Calculations on Ag3SbTe3 (R3c, #161) with HSE06 yield a density of 6.629 g/cm³, a mean distance to the nearest neighbour of 2.816 Å, a lattice constant a of 12.60 Å, a lattice constant c of 9.052 Å and a mean distance from the Te site to its 4 nearest neighbours of 2.836 Å.